Simulation summary

ωB97X-D3(BJ) predicts that the transition state of the gas-phase oxidative addition Ru(PhEt) + HF → RuH(PhEt)F (triplet path; PhEt: ethylbenzene) has a length of the F-H bond being cleaved of 1.33 angstrom, an order of the breaking fluorine-hydrogen bond from Mayer analysis of 0.31, an interatomic distance R(Ru-F) of the incipient bond of 2.15 angstrom, a Ru–F Mayer bond order (forming bond) of 0.39, an interatomic distance R(Ru-H) of the incipient bond of 1.62 angstrom and a Ru–H Mayer bond order (forming bond) of 0.60. ωB97X-D3(BJ) gives Ni(tmeda)Cl₂ + F → Ni(CH₃N(CH₃)CH₂CHN(CH₃)CH₃)Cl₂ + HF (gas-phase abstraction) (tmeda: tetramethylethylenediamine) a new F–H bond length in the second product of 0.93 angstrom, a Mayer bond order of the new F-H bond in the second product of 0.97 and a Hirshfeld charge of the fluorine atom in the second product of -0.22 e.